DFT results

Crystal	Case	Method	Separation between the chromium atom and each of its 2 nearest oxygen atoms [Å]	Radial force constant k$_{r}$ between Cr and each of its 2 nearest O neighbours [eV/Å²]	3rd to 6th shortest Cr–O interatomic distance [Å]	Cr–O bond-stretching force constant k (3rd–6th closest O atoms) [eV/Å²]
rock salt MgO	Cr substitutional on Mg, neutral, 4 unpaired electrons	r2SCAN	2.06	4.7	2.19	2.7